| formula | method | remark | adsorption energy relative to the free atom (negative = bound) [eV] |
|---|---|---|---|
| one Ti adatom on the Pt(111) surface biaxially compressed by 3% | PBEsol | the same calculation in r2SCAN+rVV10 missed its lab check on metal adatoms | -7.201 |